Simulation summary

Crystal & Symmetry & Theory & CBM effective mass [m_e] \\
\hline
Gd2Cu(SeO3)4 & P21/c, No. 14 & r²SCAN & 7.10 \\
Cs2SnI4Br2 & C2/m, No. 12 & r2SCAN+rVV10 & 0.30 \\
Na2VPN4 & I-4 & r²SCAN & 2.70 \\
K2PbTeO6 & R3, No. 146 & r²SCAN & 0.52 \\
Cs2Al2O(PO4)2 & P-1 & r²SCAN & 0.47 \\
C10H10F2N6O6 & P21/c, No. 14 & r2SCAN+rVV10 & 7.30 \\
strontium telluride & P63/mmc, No. 194 & r2SCAN+rVV10 & 0.41 \\
ordered In0.25Ga0.75Te & P63mc, No. 186 & r2SCAN+rVV10 & 0.28 \\
Ba3GdInS6 (barium gadolinium indium sulfide) & R-3c, No. 167 & r2SCAN+rVV10 & 0.90 \\
RbCuInF6 (rubidium copper indium fluoride) & Imma, No. 74 & r²SCAN & 7.70 \\
SrSI & C2/m & r2SCAN+rVV10 & 2.60 \\
C14H6CuN7 & C2221, No. 20 & r2SCAN+rVV10 & 2.80 \\